First-principles data

gaseous i-C3F7CN, name: heptafluoroisobutyronitrile by binary-encounter-Bethe (BEB) theory on G0W0 levels//ωB97X-D3(BJ) (remark: not checked against measurements) -> total electron-impact ionization cross section at 200 eV 13.6 Å², total electron-impact ionization cross section at 500 eV 9.00 Å², total electron-impact ionization cross section at 1000 eV 5.75 Å²